Compound & Symmetry & Case & Functional & Remark & ΔE_ads of CO at the RPA level [eV] \\
\hline
SnHgAg2Te2S2 (100) & C2, No. 5 & sites: 1 & the study of adsorption in the RPA (on RPBE's orbitals and r²SCAN+rVV10's structures) & - & 0.11 \\
GaAu2Pd5 (001) & I4/mmm, No. 139 & - & RPA, on RPBE's structures & - & -1.24 \\
PtRh3H (111) & Pm-3m, No. 221 & - & RPA, on RPBE's structures & - & -1.52 \\
cubic gallium phosphide (110) & - & sites: 1 & RPA, on RPBE's structures & - & -0.23 \\
ZrCuSi & Pnma & (010) surface & RPA, on RPBE's structures & - & -1.39 \\
SrAu2Ge2 & I4/mmm & (112) surface & RPA, on RPBE's structures & relaxed again to a volume 9% larger than its try's & -0.31 \\
ZrScN2 (10-14) & R-3m, No. 166 & - & RPA, on RPBE's structures & - & -0.33 \\
NbV2C & Cmcm & (010) surface & RPA, on RPBE's structures & - & -2.93 \\
TaZrC2 (10-14) & R-3m, No. 166 & sites: 1 & RPA, on RPBE's structures & - & -0.50 \\
half-Heusler BiNiMg (111) & - & - & RPA, on RPBE's structures & - & -1.49 \\
SnV2C MAX phase (0001) & - & - & RPA, on RPBE's structures & - & -1.97 \\
Ru3ZrB (111) & Pm-3m, No. 221 & sites: 2 & RPA, on RPBE's structures & - & -2.10 \\
Ru7W (0001) & P-6m2, No. 187 & - & RPA, on RPBE's structures & - & -1.63 \\
HgNi2Ca (001) & Pmma, No. 51 & - & RPA, on RPBE's structures & relaxed again to a volume 8% larger than its try's & -0.25 \\
Zr8N5 (001) & P-4m2, No. 115 & - & RPA, on RPBE's structures & - & -3.43 \\
CoSrGe3 (112) & I4mm, No. 107 & - & RPA, on RPBE's structures & - & -1.67 \\
TaNi5Zn2 & I4/mmm & (001) surface, sites: 1 & RPA, on RPBE's structures & - & -1.18 \\
NiCd & P4/mmm & (101) surface, sites: 2 & RPA, on RPBE's structures & - & -1.31 \\
SnZr2Er (010) & Cmcm, No. 63 & sites: 2 & RPA, on RPBE's structures & - & -2.88 \\
cubic zirconium carbide (100) & - & - & RPA, on RPBE's structures & - & -0.94 \\
Ir2SrGe2 (001) & I4/mmm, No. 139 & - & RPA, on RPBE's structures & - & -0.29 \\
Zr2AlSi & Amm2 & (001) surface & RPA, on RPBE's structures & - & -1.50 \\
TbIrSi & Pnma & (010) surface & RPA, on RPBE's structures & - & -1.81 \\
Ti4CN & P21/c & (11-1) surface & RPA, on RPBE's structures & - & -2.27 \\
RuV3Ta2 (02-21) & R-3m, No. 166 & sites: 2 & RPA, on RPBE's structures & - & -3.25 \\
PbPd2Ho2 (010) & Cmmm, No. 65 & - & RPA, on RPBE's structures & - & -0.99 \\
InBe2Zr2 (001) & P4/mbm, No. 127 & - & RPA, on RPBE's structures & - & -3.24 \\
A15 Nb3Sn & Pm-3n & (001) surface, sites: 2 & RPA, on RPBE's structures & - & -2.85 \\
PtGe2 & Pnnm & (101) surface & RPA, on RPBE's structures & - & -0.60 \\
SnPd2As (010) & P2_1/c, No. 14 & - & RPA, on RPBE's structures & - & -0.24 \\
ZnNiTb (10-10) & P-62m, No. 189 & - & RPA, on RPBE's structures & - & -2.03 \\
ZrHf (10-11) & P-6m2, No. 187 & - & RPA, on RPBE's structures & - & -3.59 \\